Oxygen on the arsenic site neighboring oxygen on the arsenic site in zinc-blende GaAs (charge +2, C2v symmetry, atom: one of the defect's two O, with 3 Ga as neighbours) was studied in r2SCAN, where its single-atom (Einstein) wavenumber (stiffest axis, with all other atoms held) equals 409 cm-1, its single-atom (Einstein) wavenumber (middle axis, with all other atoms held) equals 381 cm-1 and its single-atom (Einstein) wavenumber (softest axis, with all other atoms held) equals 266 cm-1.

Within HSE06 at r2SCAN's lattice, magnesium on the silicon site neighboring phosphorus on the silicon site in 4H-SiC (4H polytype, charge 0, C1 symmetry, atom: the defect's P, with 4 C as neighbours) is found to have a single-atom (Einstein) wavenumber (stiffest axis, with all other atoms held) of 569 cm-1.

Silicon on the zirconium site neighboring tantalum on the zirconium site in monoclinic ZrO2 (charge -1, C1 symmetry, atom: the defect's Si, with 3 O as neighbours) was studied in HSE06 at r2SCAN's lattice, where its single-atom (Einstein) wavenumber (stiffest axis, with all other atoms held) equals 441 cm-1.

Silicon on the hafnium site neighboring a vacant oxygen site in orthorhombic HfO2 (No. 29) (charge +1, at a 4-fold site of O, C1 symmetry, atom: the defect's Si, with 6 O as neighbours) was studied in HSE06 at r2SCAN's lattice, where its single-atom (Einstein) wavenumber (stiffest axis, with all other atoms held) equals 524 cm-1.

Interstitial N in wurtzite AlN (P63mc) (charge -3, Cs symmetry, atom: the defect's N, with 5 Al as neighbours) was studied in r2SCAN, where its single-atom (Einstein) wavenumber (stiffest axis, with all other atoms held) equals 809 cm-1, its single-atom (Einstein) wavenumber (middle axis, with all other atoms held) equals 610 cm-1 and its single-atom (Einstein) wavenumber (softest axis, with all other atoms held) equals 579 cm-1.

Chlorine on the tellurium site neighboring indium on the cadmium site in zinc-blende CdTe (No. 216) (charge 0, C3v symmetry, atom: the defect's Cl, with 3 Cd and 1 In as neighbours) was studied in r2SCAN, where its single-atom (Einstein) wavenumber (stiffest axis, with all other atoms held) equals 135 cm-1, its single-atom (Einstein) wavenumber (middle axis, with all other atoms held) equals 134 cm-1 and its single-atom (Einstein) wavenumber (softest axis, with all other atoms held) equals 119 cm-1.